First-principles data

With DFT (r2SCAN), we obtain for Cr2NiIn (space group R-3m) a volumetric mass density of 7.86 g cm⁻³, a formation energy with respect to competing phases of 65 meV atom⁻¹, an energy of cohesion of 3.55 eV per atom and an electronic DOS g(E_F) of 0.37 per eV per atom.
With r²SCAN+rVV10, we obtain for Cr2SnTe5 (space group P21/m) a volumetric mass density of 6.52 g cm⁻³, a formation energy with respect to competing phases of 38 meV atom⁻¹, an energy of cohesion of 3.26 eV per atom and an electronic DOS g(E_F) of 0.44 per eV per atom.
With DFT (r2SCAN), we obtain for Sc3MgSi (scandium magnesium silicide) (space group #64) a volumetric mass density of 2.82 g cm⁻³, a formation energy with respect to competing phases of 106 meV atom⁻¹, an energy of cohesion of 4.03 eV per atom and an electronic DOS g(E_F) of 0.85 per eV per atom.
In experiments on ZnAl2Se4 (chalcopyrite type, I-4), the density is 4.37 g/cm³. Calculations on ZnAl2Se4 (zinc aluminum selenide) (space group #111) with DFT (r2SCAN) yield a volumetric mass density of 4.08 g cm⁻³, a formation energy with respect to competing phases of 274 meV atom⁻¹, an energy of cohesion of 3.40 eV per atom and an electronic DOS g(E_F) of 0.04 per eV per atom.
With r²SCAN+rVV10, we obtain for Al2F8O2 (space group #5) a volumetric mass density of 2.60 g cm⁻³, a formation energy with respect to competing phases of 85 meV atom⁻¹ and an energy of cohesion of 4.25 eV per atom.
Calculations on Ni3ZrO5 (nickel zirconium oxide) (space group #2) with r²SCAN+U yield a volumetric mass density of 6.35 g cm⁻³ and a formation energy with respect to competing phases of 44 meV atom⁻¹.
Measurements on GeHfS (P4/nmm) find a density of 9.09 g/cm³ (tetragonal, X-ray density). With DFT (r2SCAN), we obtain for GeHfS (space group #129) a volumetric mass density of 9.02 g cm⁻³, a formation energy with respect to competing phases of -42 meV atom⁻¹, an energy of cohesion of 5.58 eV per atom and an electronic DOS g(E_F) of 0.13 per eV per atom.
With DFT (r2SCAN), we obtain for intermetallic Sc2Ta3Ir5 (space group #10) a volumetric mass density of 16.36 g cm⁻³, a formation energy with respect to competing phases of 58 meV atom⁻¹, an energy of cohesion of 7.54 eV per atom and an electronic DOS g(E_F) of 0.45 per eV per atom.
Calculations on Sr3ScInSb4 (strontium scandium indium antimonide) (space group #8) with DFT (r2SCAN) yield a volumetric mass density of 4.81 g cm⁻³, a formation energy with respect to competing phases of 47 meV atom⁻¹ and an energy of cohesion of 3.48 eV per atom.
Calculations on Sn3S5 (tin sulfide) (space group #63) with r²SCAN+rVV10 yield a volumetric mass density of 4.72 g cm⁻³, a formation energy with respect to competing phases of 70 meV atom⁻¹ and an energy of cohesion of 3.67 eV per atom.
With r²SCAN+rVV10, we obtain for ScAlNb2Te6 (scandium aluminum niobium telluride) (space group #156) a volumetric mass density of 6.01 g cm⁻³, a formation energy with respect to competing phases of 38 meV atom⁻¹, an energy of cohesion of 4.40 eV per atom and an electronic DOS g(E_F) of 0.12 per eV per atom.
Calculations on Sr2WO4S (space group P-1) with DFT (r2SCAN) yield a volumetric mass density of 5.15 g cm⁻³ and an energy of cohesion of 5.94 eV per atom.
With r²SCAN+U, we obtain for AsFeLiO4 (space group #20) a volumetric mass density of 3.57 g cm⁻³ and a formation energy with respect to competing phases of 44 meV atom⁻¹.
With DFT (r2SCAN), we obtain for BaCr2As2 (barium chromium arsenide) (space group #139) a volumetric mass density of 5.75 g cm⁻³, a formation energy with respect to competing phases of -62 meV atom⁻¹, an energy of cohesion of 3.69 eV per atom and an electronic DOS g(E_F) of 0.56 per eV per atom.
With DFT (r2SCAN), we obtain for NbMn2AlC2 (niobium manganese aluminum carbide) (space group #194) a volumetric mass density of 6.13 g cm⁻³, a formation energy with respect to competing phases of 69 meV atom⁻¹, an energy of cohesion of 5.57 eV per atom and an electronic DOS g(E_F) of 0.36 per eV per atom.
Calculations on F4FeNbO2 (space group #7) with r²SCAN+U+rVV10 yield a volumetric mass density of 4.06 g cm⁻³ and a formation energy with respect to competing phases of 9 meV atom⁻¹.